adsorbed CHCHC on Ni–Si-terminated NiSi(010) (lattice constants ordered b < a < c) / rev-vdW-DF2 (remark: this method missed its lab check) / formation energy w.r.t. CH4(g) + H2(g): 3.05 eV
monoclinic ZrO2, point defect Ru_i / r2SCAN with HSE06 band edges (remark: a lower state may be missing; less sure for a partly filled d or f shell; the host's gap may be too narrow) / transition level ε(2+/+) measured from the VBM: 2.72 eV / transition level ε(2+/+) measured down from the CBM: 2.49 eV / transition level ε(+/0) measured from the VBM: 3.61 eV / transition level ε(+/0) measured down from the CBM: 1.60 eV / transition level ε(0/2-) measured from the VBM: 4.46 eV / transition level ε(0/2-) measured down from the CBM: 0.74 eV
periodic bulk crystal of ZnF2 [P42/mnm], etch reaction ZnF2(s) + Hacac(g) → ZnF(acac)(g) + HF(g) / ωB97M-V//r2SCAN+rVV10 (remark: only r2SCAN+rVV10 has a lab check's verdict) / overall reaction energy, normalized per atom removed: 2.14 eV
the gas-phase reaction ZnMePh → ZnMe + Ph / PBE0-D3(BJ) (remark: not checked against measurements) / BDE_298: 330.9 kJ mol⁻¹ / ΔS(298 K, 1 bar) for the reaction: 167 J/(mol K)
amorphous InGaZnO4, Ga atom (bonded to 4 O; to 5 O without the defect; 3.66 Å from the defect) at an O vacancy holding one H (charge +1; as H on metal; the missing O was bonded to 2 Ga and 1 Zn; nearest metals Ga at 1.8 Å, Zn at 2.0 Å, Ga at 2.8 Å, Zn at 3.2 Å and In at 3.3 Å) / r2SCAN (remark: not checked against measurements; a learned potential made the glass; without the cell's charged background, about 0.2 eV higher per unit of positive charge; with the core hole its sign may differ) / initial-state Ga 1s core-level binding energy shift relative to the Ga average in the defect-free film: 0.22 eV / initial-state contribution to the Ga 1s binding energy shift, referenced to the same atom with no defect present: -0.18 eV
F/GaN(10-10) with 6.1 F atoms nm⁻² adsorbed on the originally clean surface, reaction HF(g) → F(surface) + 1/2 H2(g), 0.99 nm^2 surface supercell / RPBE//r2SCAN+rVV10 (remark: not checked against measurements; a rebuilt layer, which a real surface needn't reach) / coverage-averaged reaction energy, 0 → this coverage: -0.22 eV
gas-phase dissociative electron attachment e⁻ + AcOtBu → OtBu + CH3CO⁻, parent molecule: tert-butyl acetate / PBE0-D3(BJ)//ωB97X-D3(BJ) (remark: not checked against measurements) / thermochemical onset at 0 K: 3.82 eV
Hf-substituted wurtzite GaN (cation-site fraction 6.25%) with compensating cation vacancies (cation-site fraction 2.08%), zero stress, one Ga44Hf3N48 special quasirandom structure (SQS) / r2SCAN (remark: not checked against measurements) / longitudinal wave velocity along the c axis at constant electric displacement: 7.47 km s⁻¹